Simulation summary

r²SCAN predicts that Li$_{2}$B$_{2}$S$_{7}$ in C2/c has an E$_{f}$ of -0.62 eV/atom. r2SCAN + SOC gives Mg6Sn2Si in Immm a r2SCAN gap with SOC of 0.20 eV.